First-principles data

Calculations on an O atom (bonded to 3 In and 1 Zn at 1.98 to 2.27 Å) in a-InGaZnO (In:Ga:Zn = 3:1:1) (defect-free quenched configuration #4) with HSE06 on r2SCAN geometries (remark: such values missed their lab check; a learned potential made the glass) yield a ¹⁷O quadrupole coupling C_Q (eQV_zz/h) of 1.79 MHz.